- orthorhombic CaTiO3 (Pnma), Sr substituting for Ca, 1 in 8: r²SCAN+rVV10 (remark: doubtful: it includes the strain energy of another functional's geometry) substitution energy 0.2 eV
- monoclinic Pb₄SeTe₃ (Pm), tin at the lead position (site 3 of 4), 1 in 16: PBEsol substitution energy 0.2 eV
- hexagonal Nb₃S₄ (P6₃/m), iron at the niobium position, 1 in 12: r2SCAN substitution energy 1.9 eV
- A15 Cr₃Ge, gallium at the chromium position, 1 in 24: SCAN (remark: doubtful: it includes the strain energy of another functional's geometry) substitution energy 1.5 eV